First-principles data

At the DFT-PBEsol level, TaCo2Cu [#156] shows an average DOS within approximately ±0.2 eV of the Fermi level of 0.993 states/eV per atom, a mean Fermi velocity ⟨v_F⟩ of 2.768 10⁵ m/s, an electron spin polarization in an energy window around E_F of -47.65 % and a largest atomic spin magnetic moment of 1.640 μB.

At the DFT-PBEsol level, ThAu2Al2 [#129] (+0.75% isotropic strain within the (110) plane) shows an average DOS within approximately ±0.2 eV of the Fermi level of 0.408 states/eV per atom, a ΔE vs. the undeformed cell of 1.349 meV per atom and an average in-plane normal stress (+ tensile, − compressive) of 1.455 GPa.